| Compound | Space group | Case | Method | V/N [Å^3/atom] |
|---|---|---|---|---|
| YCuZn5 | #123 | - | GGA-PBEsol | 16.8 |
| In3P2As | #164 | +1% uniaxial strain along [0001] | GFN1-xTB (tight binding) | 19.8 |